DFT results

1. orthorhombic Al6Ir5 [No. 71]: r2SCAN λ at the reflectance dip 740 nm, reflectivity at the dip wavelength 46 %
2. tetragonal Zn2NiCo [No. 139]: r2SCAN modulus of rigidity (G) 59.4 GPa, Young's modulus 158 GPa, Poisson ratio 0.33, ρ 8.65 g cm⁻³, bulk modulus B 153 GPa, A_U 4.2
3. orthorhombic Ag3Ca2 [No. 64]: r2SCAN average Bader volume of Ca 16.1 Å3, average Bader volume of Ag 30.2 Å3
4. AcBiCr2O6 [R3]: r²SCAN+U effective mass of conduction electrons within the a–b plane 0.70 mₑ, electron effective mass along the c axis 0.30 mₑ
5. tetragonal GaMn2Ti3 [No. 123]: r2SCAN cell volume per atom 13.9 Å³/atom
6. tetragonal Bi2Mg4RbSb [No. 123]: r²SCAN+rVV10 V_zz(Rb) -0.148 ×10²¹ V/m², asymmetry parameter of the electric field gradient at Rb 0.00, size of the Rb NMR quadrupolar coupling C_Q 0.478 MHz, highest Rb NQR frequency 0.239 MHz, V_zz(Mg) -1.54 ×10²¹ V/m², asymmetry parameter of the electric field gradient at Mg 0.31
7. orthorhombic Cu2Pt5Ge [No. 55]: r2SCAN real relative permittivity (n² − k²) at 633 nm -8.7, imaginary permittivity ε″ at 633 nm 22
8. rhombohedral Mn2AgNaBr6 [No. 146]: HSE06 theoretical smallest valence-to-conduction band separation at the same k-point 4.08 eV
9. rhombohedral IrRh3K4S8 [No. 166]: r²SCAN shifted to the HSE06 gap theoretical offset of the absorption onset above the band gap 0.13 eV, direct-transition absorption onset at α = 10 × 10⁴ cm⁻¹ 2.56 eV, α_dir(589 nm) 0.00 per μm, ideal PCE at 0.5 μm absorber thickness (direct transitions only) 17.1 %
10. orthorhombic Mg4ScY [No. 71]: r2SCAN V_zz(Mg) 1.35 ×10²¹ V/m², asymmetry parameter of the electric field gradient at Mg 0.01, size of the Mg NMR quadrupolar coupling C_Q 6.50 MHz, highest Mg NQR frequency 1.95 MHz
11. La3IrSb [Pnma]: r²SCAN+rVV10 density of electronic states at ε_F 0.81 per eV per atom
12. hexagonal Ni3Ce7 [No. 186]: r2SCAN imaginary part of the dielectric constant due to interband transitions at 0.5 eV 127, imaginary part of the dielectric constant due to interband transitions at 0.75 eV 87, imaginary part of the dielectric constant due to interband transitions at 1 eV 58, imaginary part of the dielectric constant due to interband transitions at 1.25 eV 41, imaginary part of the dielectric constant due to interband transitions at 1.5 eV 32, imaginary part of the dielectric constant due to interband transitions at 2 eV 22